Calculated properties

AgI2Cl4 (Imm2, orthorhombic) by r²SCAN+rVV10 → shortest I–Cl bond length 2.47 Å, shortest Ag–Cl bond length 2.48 Å
Ag2CsClF2 (P2_1/m, monoclinic) by r²SCAN+rVV10 → shortest Ag–F bond length 2.29 Å, shortest Ag–Cl bond length 2.61 Å, shortest Cs–F bond length 2.83 Å
AgFeGe2O6 (C2/c) by r²SCAN+U → shortest Ge–O bond length 1.73 Å, shortest Fe–O bond length 1.94 Å, shortest Ag–O bond length 2.45 Å
Sc3Y2Se6 (C2/m, monoclinic) by DFT (r2SCAN) → shortest Sc–Se bond length 2.72 Å, shortest Y–Se bond length 2.82 Å
ZnRhKH6 (P312, trigonal) by DFT (r2SCAN) → shortest Rh–H bond length 1.65 Å, shortest Zn–H bond length 1.89 Å, shortest K–H bond length 2.54 Å
SnHf8 (I4/mmm, tetragonal) by DFT (r2SCAN) → Hf–Hf nearest-neighbor distance 3.09 Å, shortest Hf–Sn bond length 3.15 Å
La2Pd2Se (R-3m) by r²SCAN+rVV10 → Pd–Pd nearest-neighbor distance 2.65 Å, shortest La–Pd bond length 2.95 Å, shortest La–Se bond length 3.18 Å
Sr3Na4As4 (Immm, orthorhombic) by r²SCAN+rVV10 → As–As nearest-neighbor distance 2.53 Å, shortest Na–As bond length 2.86 Å, shortest Sr–As bond length 3.25 Å
ZrCr2Te4 (C2/m, monoclinic) by r²SCAN+rVV10 → shortest Cr–Te bond length 2.73 Å, shortest Zr–Te bond length 2.88 Å
C12H12F4O8Zn (P-1, triclinic) by r²SCAN+rVV10 → shortest H–O bond length 0.99 Å, shortest H–C bond length 1.09 Å, shortest C–O bond length 1.24 Å, shortest C–F bond length 1.33 Å, C–C nearest-neighbor distance 1.38 Å, shortest Zn–O bond length 2.08 Å
Al9Zn2Ca3 (Immm, orthorhombic) by DFT (r2SCAN) → shortest Zn–Al bond length 2.60 Å, Al–Al nearest-neighbor distance 2.65 Å, shortest Ca–Zn bond length 3.14 Å, shortest Ca–Al bond length 3.18 Å
Zn3PdSr2 (Fmmm, orthorhombic) by DFT (r2SCAN) → shortest Pd–Zn bond length 2.55 Å, shortest Sr–Zn bond length 3.31 Å
Ta3Au2 (I4/mmm) by DFT (r2SCAN) → shortest Ta–Au bond length 2.82 Å, Ta–Ta nearest-neighbor distance 2.86 Å
Ti2Si (Pnma, orthorhombic) by DFT (r2SCAN) → shortest Ti–Si bond length 2.63 Å
Ga2SrGeO6 (C2/c, monoclinic) by DFT (r2SCAN) → shortest Ge–O bond length 1.73 Å, shortest Ga–O bond length 1.83 Å, shortest Sr–O bond length 2.44 Å
AgTl2Br2Cl2 (Pmm2, orthorhombic) by r²SCAN+rVV10 → shortest Ag–Cl bond length 2.46 Å, shortest Ag–Br bond length 2.56 Å, shortest Tl–Cl bond length 3.24 Å
Ni3Si (trinickel silicide) (P6_3/mmc, hexagonal) by DFT (r2SCAN) → shortest Ni–Si bond length 2.43 Å
Gd3MgAlS7 (P63) by DFT (r2SCAN) → shortest Al–S bond length 2.23 Å, shortest Mg–S bond length 2.53 Å, shortest Gd–S bond length 2.78 Å
C12H14CdCl4N2 (P2_1/c, monoclinic) by r²SCAN+rVV10 → shortest N–H bond length 1.04 Å, shortest H–C bond length 1.08 Å, C–C nearest-neighbor distance 1.38 Å, shortest H–Cl bond length 2.12 Å, shortest Cd–Cl bond length 2.57 Å
HfZr3Pd12 (P4/mmm) by DFT (r2SCAN) → shortest Hf–Pd bond length 2.81 Å, Pd–Pd nearest-neighbor distance 2.81 Å, shortest Zr–Pd bond length 2.82 Å
CoGe13Si17P (Pm) by DFT (r2SCAN) → shortest Co–P bond length 2.15 Å, shortest Co–Si bond length 2.19 Å, shortest Si–P bond length 2.29 Å, Si–Si nearest-neighbor distance 2.34 Å, shortest Ge–P bond length 2.38 Å, shortest Ge–Si bond length 2.38 Å
CuSO3 (C2/m, monoclinic) by r²SCAN+rVV10 → shortest S–O bond length 1.52 Å, shortest Cu–O bond length 1.93 Å
C14H18Br2N2S2 (P-1, triclinic) by r²SCAN+rVV10 → shortest C–H bond length 1.09 Å, shortest C–N bond length 1.31 Å, C–C nearest-neighbor distance 1.38 Å, shortest C–S bond length 1.72 Å, shortest C–Br bond length 1.87 Å
W8VNb2 (C2/m, monoclinic) by DFT (r2SCAN) → shortest V–W bond length 2.69 Å, W–W nearest-neighbor distance 2.70 Å, shortest Nb–W bond length 2.75 Å